Simulation summary

Within r²SCAN on r²SCAN+rVV10 geometries, a C atom (bonded to 3 H and C; one of 3 alike) of intact adsorbed (3-aminopropyl)triethoxysilane on 0.25 ML O(hcp)/Ru(0001)-(2×2) (surface coverage 0.57 nm⁻²) is found to have a Bader charge of C (ground state) of 0.01 e and a range of the initial-state C 1s shifts over the like atoms (highest less lowest) of 0.41 eV. A Ta atom (in Cl4Ta; bonded to 4 Cl, and to 2 O of the surface) of reacted TaCl5 (split into Cl4Ta (on In and O) and Cl (on In)) on (111)-oriented bixbyite In$_2$O$_3$ with a bare surface (surface coverage 0.56 nm⁻²) was studied in HSE06 ΔSCF on r²SCAN+rVV10 geometries (remark: its lab check passed, but had no case like this; its calibration, in a metal, may not carry over; other products may be lower; less sure for a transition metal in a compound), where its core-level Ta 4f7/2 binding energy (from the vacuum level of the adsorbate-free surface, calibrated to one measured line) equals 31.45 eV.